1. PtGa2SiS6 (space group P-1, #2): HSE06+D3 enthalpy of formation -0.70 eV per atom
2. AuAl2TiS5 (space group Pm, #6): r²SCAN+rVV10 magnetization M 0.00 μB/atom